Pd5Al3 [Pbam] was studied in r²SCAN, where its incompressibility equals 175 GPa.

Within r²SCAN, from the optical spectrum, SrY₅P₂S₄ [P3̄m1] is found to have an intraband plasma energy ħω_p of 4.16 eV.